Computed values

compound; symmetry; system; method; remark; result
H-covered Ge(111); -; "reaction Si2H6(g) + H* → Si2H5* + H2(g) (exchange with a surface group; the molecule's Si atom gives one of its own H atoms to the leaving group, and takes the surface's) at a surface Ge atom, 1.25 nm² cell"; r²SCAN+rVV10; -; "transition-state interatomic distance of the Si–Ge bond made in the reaction 4.40 Å; transition-state interatomic distance of the Si–H bond made in the reaction 3.23 Å; transition-state interatomic distance of the H–H bond made in the reaction 1.07 Å; R(Si-H) in the transition-state geometry, shorter of the two bonds broken 1.56 Å; transition-state interatomic distance of the Si–H bond broken in the reaction, larger of two values 1.64 Å; TS bond length of the Ge–H bond that is cleaved 1.54 Å"
two-dimensional GeS monolayer with the SnS-type lattice; -; at -4% biaxial strain, in a form with the cell's two metals shifted opposite ways, on the polar form's lattice; r²SCAN; "not checked against measurements; the gap closes away from the polar form, so it's sensitive to the k-mesh"; total energy minus that of the polar form 258.93 meV per 4-atom cell
wurtzite AlN with B on 8.33% of the cation sites and Lu on 8.33% of the cation sites; -; stress-free, one quasi-random Al40B4Lu4N48 cell; r²SCAN+rVV10; -; "cell volume normalized per cation site 20.85 Å^3; c/a axial ratio 1.585; mean wurtzite internal parameter u 0.3829"
monoclinic (P21/c) ZrO2 where Al and Y occupy 6.25% and 6.25% of the cation sites and compensating vacancies occupy 3.12% of the O sites; -; stress-free, one quasi-random Zr28Al2Y2O62 cell; r²SCAN; not checked against measurements; theoretical band gap E_g (counting any defect levels) 4.03 eV
the reaction CH3CH2CH2* → CH3CH2CH* + H* on Ni(111); -; -; RPBE//rev-vdW-DF2; -; energy barrier for the surface reaction from the adsorbed initial state 0.39 eV
α-alumina; -; Cr substitutional on Al (Cr(Al)), net spin 4 μB at charge -1 and 5 μB at charge -2; HSE06; "from an extrapolated curve; such values missed their lab check"; "ΔE_rel at q = -2, initial geometry q = -1 1.82 eV; Huang–Rhys factor S for relaxation in charge state -2 from the geometry of charge state -1 51"
reaction IrCp(CO)2* → Ir(CO)2* + (Cp)* on Al/Ir-terminated IrAl(110); -; -; optB88-vdW//rev-vdW-DF2; this method puts whole depositions too far uphill; ΔE_rxn (species adsorbed separately) -0.17 eV
a-SiO2 with an OH site density of 4.1 sites/nm²; -; "reaction O-H* + Hf(OtBu)4 → O-Hf(OtBu)3* + tBuOH (Hf(OtBu)4 = tetrakis(tert-butoxo)hafnium) at a full inhibitor layer of trimethoxy(propyl)silane (bound by Si(nPr)(OMe)3 + H* → SiC5H13O2* + CH4O; 2.8 per nm²), less one molecule per cell,, 1.45 nm² cell"; r²SCAN+rVV10; "one patch of a glass that a learned potential made; the slab has a lower form"; "reacting H-O distance at the transition state, shortest of 4 1.09 Å; TS H–O distance (reacting, longest of 4) 1.36 Å; shorter forming-or-breaking Hf-O distance at the TS 2.15 Å; d_long(Hf-O) of the reacting pairs at the TS 2.73 Å"
underdense amorphous InGaZnO4 of density 4.75 g/cm³; -; defect-free; HSE06 on r²SCAN geometries; "such values missed their lab check, which had only other elements; a learned potential made the glass"; "average magnitude of the ¹¹⁵In quadrupole coupling constant C_Q (mean of 8 melt-quenched structures) 236 MHz; mean absolute ¹¹⁵In quadrupolar coupling constant C_Q (minimum of 8 quenched samples) 199 MHz; average absolute indium-115 quadrupole coupling constant C_Q (largest of 8 quenched samples) 281 MHz; scatter (1σ) of the mean size of the quadrupole coupling C_Q of ¹¹⁵In (over 8 quenched samples) 24 MHz"
slab model of the monoclinic Hf0.5Zr0.5O2 (010) surface (P21/c, free-standing, 6 cation layers); -; Hf and Zr in alternate planes, with 2 HCl taken up on each face per 27 Å² cell; r²SCAN on r²SCAN+rVV10 geometries; "not checked against measurements; sensitive to the arrangement of H"; absolute difference in E_vac between the top and bottom surfaces 0.01 eV
the gas-phase dissociation CH2=CMeCOOMe⁺ → CH3OC(O)CCH2⁺ (rearranged) + CH3; -; parent molecule: methyl methacrylate; ωB97M-V//ωB97X-D3(BJ); not checked against measurements; fragmentation energy at 0 K 3.00 eV
intermediate in the aqueous cleavage of the Si-Si bond of SiH2-Si on an edge of a ten-atom cage cut from silicon and capped with H, as on a (100) face (a cluster model of silicon) by water; -; "3 further explicit waters, in pure water, direct path with no adduct; at this point: with the bond broken and a new group on the center"; B3LYP-D4/C-PCM; -; "length of the Si–Si bond to the leaving group 4.265 Å; silicon–oxygen distance in the new bond 1.672 Å; angle between the newly bound group and the leaving group at the reaction center 41 degrees"
Ir(EtCp) adsorbed on Ir(111); -; -; rev-vdW-DF2; this method missed its lab check; ΔE_f (vs. Ir(s), CH4(g), H2(g)) 5.80 eV
the aqueous cleavage of the Si-N bond of Si(OH)-NH at a corner of the cage Si4(NH)6, whose other corners bear H (a cluster model of silicon nitride) by water (helped by H3PO4); -; 3 further explicit waters, etchant at 1 mol/L, associative path; r²SCAN-D4/SMD//B3LYP-D4; this method missed its lab check; "Gibbs energy of the third reaction intermediate (adduct) minus the summed Gibbs energies of the individual reactants at 25 °C -19.9 kJ/mol; Gibbs free energy of the fourth transition state (2 H transfers) relative to the separated reactants at 25 °C -25.2 kJ/mol; ΔG for forming the fourth intermediate, an adduct, from the isolated reactants at 25 °C -31.8 kJ/mol; ΔG for forming the fifth intermediate, an adduct, from the separate reactants at 25 °C -23.8 kJ/mol; relative free energy of the product complex (PC) at 25 °C, with the sum of the isolated reactants set to zero -117.9 kJ/mol"
gaseous Co(acac)2; -; name: bis(acetylacetonato)cobalt; PBE0-D3(BJ)//ωB97X-D3(BJ); "not checked against measurements; the double hybrid and the other functionals disagree; a ground state's spin is unsure"; "EA_adiab 0.11 eV; vertical photodetachment energy of the anion 0.68 eV"
Li2PtIn; F-43m; -; RPBE; -; lattice parameter a 6.449 Å